DFT results

We ran scalar-relativistic MP2 on a single gas-phase pair of neutral Ag and Ba atoms (zero of energy at infinitely separated atoms, lowest electronic state obtained) (remark: not checked against measurements) and found that its interaction energy (1.8 Å apart) is 9.322 eV, its interaction energy (2 Å apart) is 3.722 eV, its interaction energy (2.2 Å apart) is 1.057 eV, its interaction energy (2.4 Å apart) is -0.288 eV and its interaction energy (2.6 Å apart) is -0.977 eV.
When Cu(111) with adsorbed CHCHCHCCO is calculated with optB88-vdW//rev-vdW-DF2 (remark: the same calculation in rev-vdW-DF2 missed its lab check), the formation energy (against CH4(g), H2O(g) and H2(g)) is 7.97 eV.
We ran r2SCAN+rVV10 on the etch step CH3Cl(g) → CH3 (on 1 Al and 1 N) + Cl (on 1 Al) (CH3Cl breaking its C-Cl bond) on clean (10-10) facet of AlN (periodic slab with a lateral area of 0.93 nm²) and found that its theoretical gap of the thin slab with its surface states (before the step) is 3.12 eV, its theoretical gap of the thin slab with its surface states (at the transition state) is 2.70 eV and its theoretical gap of the thin slab with its surface states (with the products adsorbed) is 2.76 eV.
We ran r2SCAN on a substitutional sodium impurity at the gallium site in GaInZnO4 in No. 160 (ordered cell, defect charge -2) and found that its on-site force constant of Na (softest direction) is 7.5 eV/Å², its on-site force constant of Na (intermediate direction) is 8.4 eV/Å² and its on-site force constant of Na (stiffest direction) is 8.4 eV/Å².
We ran r2SCAN ΔSCF on r2SCAN+rVV10 geometries on an O atom (in C9H24HfN3O3; bonded to 2 O, and to Hf of the surface) of the adsorbed product of the step O-Hf(NEtMe)3* + O3 → O-Hf(NEtMe)2(NMeCHMe-OOOH)* (earlier: Hf(NEtMe)4 binds at O-H and loses NEtMe as HNEtMe) on hydroxylated monoclinic HfO2(-111), with 2.3 terminal OH and 2.3 bridging OH per nm² (coverage 0.76 per nm²) (remark: its lab check passed, but had no case like this; the product may have lower forms; less sure, as electrons probably drifted into a level that the hole pulls down) and found that its core-level O 1s binding energy (from the vacuum level of the adsorbate-free surface, calibrated to one measured line) is 540.41 eV, its core-level O 1s binding-energy shift (relative to the substrate's own line) is 5.20 eV and its final-state (screening) part of the O 1s shift (relative to the substrate's own line) is 0.20 eV.
When a selenium-vacancy complex (Va_Si–Se_Si) in Si-I (charge -1, spin 1/2, about Cs symmetry, nucleus: Si with 4 Si at 2.36 to 2.40 Å, 4.12 Å from the atom with the most spin, mean of 2 alike) is calculated with PBEsol on HSE06 geometries (remark: not a gapped ground state in this method; sensitive to the k-mesh), the net spin on the atom (in its Voronoi cell) is 0.019 electrons.
When an interstitial potassium atom in zinc-blende GaAs in No. 216 is calculated with DD-RSH-CAM, the distance from the K atom to its nearest neighbour, Ga (charge +1) is 2.69 Å.
We ran r2SCAN-D4//ωB97X-D3(BJ) on the exchange reaction TiI4(g) + TiCl4(g) → TiClI3(g) + TiCl3I(g) (remark: not checked against measurements) and found that its reaction enthalpy at 298 K is -0.6 kJ/mol.
When the reaction O-H* + Ru(dmbd)(CO)3 → O-Ru(CO)3(dmbd·H)* (Ru(dmbd)(CO)3 = tricarbonyl(2,3-dimethylbutadiene)ruthenium) at a full inhibitor layer of bis(dimethylamino)dimethylsilane (bound by SiMe2(NMe2)2 + H* → SiC4H12N* + C2H7N; 0.7 per nm²) on methylated amorphous SiO2 (a model of SiOCH), with 2.8 Si-CH3 and 1.4 OH per nm² (1.45 nm² cell) is calculated with rev-vdW-DF2//r2SCAN+rVV10 (remark: not checked against measurements; one patch of a glass that a learned potential made; the slab may have a lower form), the transition-state energy (relative to the separated reactants) is 2.66 eV, the activation barrier (from the adsorbed state) is 3.19 eV, the shift of the transition-state energy by the inhibitor (inhibited less uninhibited surface, each at its best site) is 2.06 eV and the reaction energy (from the separated reactants to the adsorbed products) is 1.98 eV.
When the reaction Cu* + Hacac(g) → Cu(acac)* + H* (on O) at a top Cu atom (originally bonded to 1 O) on bare Cu2O(111) (1.24 nm² cell) is calculated with r2SCAN+rVV10 (remark: not checked against measurements), the reaction energy of the ligand's uptake is -1.44 eV.
We ran PBE0-D3(BJ)//ωB97X-D3(BJ) on the gas-phase dissociative ionization e⁻ + MgH(NHMe) → Mg(NHMe)⁺ + H + 2 e⁻ (remark: not checked against measurements) and found that its thermochemical threshold energy at 0 K is 9.90 eV.
We ran r2SCAN on fluorine interstitial defect in amorphous In-Ga-Zn oxide of metal composition In:Ga:Zn = 4:1:1 (Q = -1, fluoride ion, CN = 2, r(In–F) = 2.13/2.17 Å) (remark: a learned potential made the glass) and found that its highest harmonic wavenumber of the defect's atoms, with the host held is 380 cm-1 and its Bader charge of that F is -0.80 e.
When F on O's site in amorphous In-Ga-Zn oxide (In:Ga:Zn = 1:2:1) (at an O site originally bonded to Ga at 1.83 Å, In at 2.06 Å, Zn at 2.19 Å) is calculated with DD-PBE0 (remark: a learned potential made the glass; not checked against measurements; one site in one model; may include the glass's own relaxation; includes a lasting rearrangement of the glass), the transition level below conduction band (+1/-1) is -0.25 eV.
When thermal ALD of Ru on Ru(0001) from Ru(C6H6)(tmm), then CH3CH2I, then H2 (doses: 10 Pa for 2 s then 100 Pa for 10 s then 100 Pa for 10 s, with 5 s purges, tmm: trimethylenemethane) is calculated with a mean-field microkinetic model on r2SCAN+rVV10//rev-vdW-DF2 (worse than guessing on published processes) (remark: this model missed its lab check; the model has no sink for the precursor's carbon, so any that stays limits growth; no growth of Ru, with solid C favoured; that may be false, as this functional puts deposition too far uphill), the net Ru growth per cycle (200 °C) is 0.13 atoms/nm².
When the reaction Rh(CH3C(O)CHC(CH2)O)(CO)2* → Rh(CO)2* + CH3C(O)CHC(CH2)O* on Rh(111) is calculated with harmonic transition-state theory on RPBE//rev-vdW-DF2 (remark: DFT didn't follow the whole path), the log10 of the forward rate constant in s⁻¹ (200 °C) is 4.5, the log10 of the forward rate constant in s⁻¹ (300 °C) is 6.1, the log10 of the forward rate constant in s⁻¹ (400 °C) is 7.3 and the log10 of the backward rate constant in s⁻¹ (300 °C, per site at unit coverages) is 9.9.
We ran TASK on r2SCAN+rVV10 geometries on hexagonal 2H-WSe2 (P63/mmc) with W sites 2% occupied by Nb (3.2×10²⁰ dopants/cm³) (bulk layered host at its undoped r2SCAN+rVV10 lattice constants, regularly spaced neutral dopants, without spin-orbit effects) (remark: not checked against measurements) and found that its number of free holes per dopant is 1.